Formula; Symmetry; Case; Method; Remark; Result
Si; -; C–N complex (C_i–N_i), charge 0, spin 1/2, about Cs symmetry, nucleus: N with 3 Si at 1.72 to 1.77 Å, part of the defect, 2.56 Å from the atom with the most spin; DD-PBE0 on HSE06 geometries; -; "a_iso(¹⁴N) -0.79 MHz; axial part b of the ¹⁴N hyperfine interaction (A∥ = a_iso + 2b) 0.18 MHz; ¹⁴N nuclear quadrupole coupling constant -1.84 MHz; spin density integrated over the atom's Voronoi cell -0.001 electrons"
beta-N4Si3; P63/m; N-site Ge (Ge_N), charge +2, spin 1/2, on the N site with 3 Si at a mean 1.73 Å, about C1 symmetry, nucleus: N with 3 Si at 1.71 to 1.74 Å, 2.95 Å from the atom with the most spin; DD-PBE0 on HSE06 geometries; this charge is never the stable one; "a_iso(¹⁴N) 12.8 MHz; axial part b of the ¹⁴N hyperfine interaction (A∥ = a_iso + 2b) 3.95 MHz; ¹⁴N nuclear quadrupole coupling constant -1.77 MHz; spin density integrated over the atom's Voronoi cell 0.074 electrons"
AlN; -; Al vacancy defect (Vac_Al), charge 0, spin 3/2, about C3v symmetry, nucleus: N with 3 Al at 1.86 Å, 3.36 Å from the atom with the most spin; hybrid DFT (HSE06); -; "a_iso(¹⁴N) 10.1 MHz; axial part b of the ¹⁴N hyperfine interaction (A∥ = a_iso + 2b) 8.54 MHz; ¹⁴N nuclear quadrupole coupling constant 3.58 MHz; nuclear quadrupole coupling asymmetry η 0.00; spin density integrated over the atom's Voronoi cell 0.547 electrons; PAW-sphere s spin population of the atom 0.018 electrons"
wurtzite GaN; P63mc; vacancy of Ga next to interstitial F, charge +1, spin 3/2, about C3v symmetry, nucleus: N with 4 Ga at 1.94 to 1.96 Å, 2.95 Å from the atom with the most spin, mean of 6 alike; r2SCAN on HSE06 geometries; "a state with opposed spins is lower; the ground state is unsure; in a test radical the isotropic part was over 25% off the all-electron value"; "a_iso(¹⁴N) 1.83 MHz; axial part b of the ¹⁴N hyperfine interaction (A∥ = a_iso + 2b) 0.78 MHz"
sinoite (N2OSi2); -; F–vacancy complex (F_O–Vac_Si), charge -2, spin 1/2, about C1 symmetry, nucleus: N with 2 Si at 1.62 to 1.63 Å, 3.0 Å from the atom with the most spin; hybrid DFT (HSE06); -; "a_iso(¹⁴N) 18.0 MHz; axial part b of the ¹⁴N hyperfine interaction (A∥ = a_iso + 2b) 3.17 MHz; ¹⁴N nuclear quadrupole coupling constant -1.16 MHz; nuclear quadrupole coupling asymmetry η 0.84; spin density integrated over the atom's Voronoi cell 0.064 electrons; PAW-sphere s spin population of the atom 0.007 electrons"
h-BN; P63/mmc; vacancy of B next to interstitial H, at the measured lattice, charge -1, spin 1/2, about C2v symmetry, nucleus: N with 1 H at 1.02 Å and 2 B at 1.40 Å, 2.7 Å from the atom with the most spin; DD-PBE0 on HSE06 geometries; -; "a_iso(¹⁴N) -6.61 MHz; axial part b of the ¹⁴N hyperfine interaction (A∥ = a_iso + 2b) 0.30 MHz; ¹⁴N nuclear quadrupole coupling constant -0.19 MHz; spin density integrated over the atom's Voronoi cell -0.006 electrons"
bixbyite In2O3; Ia-3; interstitial N, charge +1, spin 1, about C1 symmetry, nucleus: N with 1 O at 1.25 Å and 3 In at 2.25 to 2.42 Å, part of the defect and with the most spin; r2SCAN on HSE06 geometries; in a test radical the isotropic part was over 25% off the all-electron value; "a_iso(¹⁴N) 31.8 MHz; axial part b of the ¹⁴N hyperfine interaction (A∥ = a_iso + 2b) -16.1 MHz"
rutile GeO2; P42/mnm; N on O's site, charge +2, spin 1/2, about C1 symmetry, nucleus: N with 1 O at 1.41 Å and 2 Ge at 1.86 to 2.04 Å, part of the defect and with the most spin; DD-PBE0 on HSE06 geometries; this charge is never the stable one; "a_iso(¹⁴N) 45.2 MHz; axial part b of the ¹⁴N hyperfine interaction (A∥ = a_iso + 2b) 42.7 MHz; ¹⁴N nuclear quadrupole coupling constant -5.15 MHz; spin density integrated over the atom's Voronoi cell 0.789 electrons"
α-quartz O2Si; P3221; N–Cu complex (N_O–Cu_i), charge -1, spin 1/2, about C1 symmetry, nucleus: N with 2 Si at 1.64 Å and 1 Cu at 1.90 Å, part of the defect, 1.9 Å from the atom with the most spin; DD-PBE0 on HSE06 geometries; this charge is never the stable one; "a_iso(¹⁴N) 11.5 MHz; axial part b of the ¹⁴N hyperfine interaction (A∥ = a_iso + 2b) 1.50 MHz; ¹⁴N nuclear quadrupole coupling constant -1.47 MHz; spin density integrated over the atom's Voronoi cell 0.025 electrons"